First-principles data

[PBEsol with the coupling to phonons] orthorhombic TiMo2B4 (titanium molybdenum boride) (#71): linear specific heat coefficient = 8.24 mJ/(mol K²)
[PBEsol with the coupling to phonons] MgCuSn (F-43m): linear specific heat coefficient = 2.98 mJ/(mol K²)